First-principles data

compound	case	functional	remark	result
α-cristobalite SiO2(101) with 4.9 single silanols per nm²	band of the O-H stretch of weakly hydrogen-bonded OH bonded to Si (3 modes per cell) at the reacting site after the step O-H* + SiMe3Cl → O-SiMe2Cl* + CH4, 1.6 nm² cell	DFT (PBEsol)	not checked against measurements; the product may have lower forms; rough, from few k-points	in-plane infrared intensity I_x + I_y per cell 1600 km/mol
dimerized Si(100) slab (2×1 reconstruction, one terminal H per dimer atom)	band of the twist of CH2 bonded to C and Si (mixed with the rock of CH3 bonded to C; the higher in wavenumber of 2 such; one mode per cell) at the reacting site after the step Si-H* + Si(nPr)Cl3 → Si-Si(nPr)Cl2* + HCl, 1.2 nm² surface cell	DFT (PBEsol)	not checked against measurements; the product may have lower forms	out-of-plane IR intensity per cell 0.4 km/mol
β-Si₃N₄(0001) (NH₂: 6.0 nm⁻², NH: 6.0 nm⁻²)	band of the symmetric N-H stretch of weakly hydrogen-bonded NH2 bonded to Hf and Si (one mode per cell) at the reacting site after the step N-HfCl3* + NH3 → N-HfCl2(NH2)* + HCl (earlier: HfCl4 binds at N-H and loses Cl as HCl), 1.5 nm² surface cell	DFT (PBEsol)	not checked against measurements; the product may have lower forms	out-of-plane IR intensity per cell 0.6 km/mol